First-principles data

Formula & Case & Functional & Remark & Result \\
\hline
gaseous RhCl2Br & name: bromodichlororhodium & ωB97M-V//ωB97X-D3(BJ) & a ground state's spin is unsure & Rh 4d contribution to the orbital from which the electron is removed in vertical ionisation 45 %; Br 4p contribution to the orbital from which the electron is removed in vertical ionisation 40 %; Cl 3p contribution to the orbital from which the electron is removed in vertical ionisation 15 %; rms radius of the orbital vacated by ionization without geometry relaxation 1.8 Å \\
gas-phase reaction Ba(OtBu)2 → Ba(OtBu) + OtBu & - & ωB97M(2)//PBE0-D3(BJ) & not checked against measurements & bond-breaking enthalpy at 298 K 389.1 kJ mol⁻¹ \\